[HSE] MgZn4Cd3S2Se2Te4 (P1): mass density = 5.103 g/cm^3, average nearest-neighbour interatomic distance = 2.520 Å, lattice constant a = 6.024 Å, b = 6.026 Å, unit-cell edge length c = 12.15 Å, Cd–neighbour distance averaged over the 4 closest atoms = 2.706 Å
[r²SCAN] Sc2TaV5Ru8 (I4/mmm): mass density = 9.701 g/cm^3, average nearest-neighbour interatomic distance = 2.627 Å, lattice constant a = 6.107 Å, unit-cell edge length c = 12.25 Å, V–neighbour distance averaged over the 8 closest atoms = 2.640 Å, Ta–neighbour distance averaged over the 8 closest atoms = 2.647 Å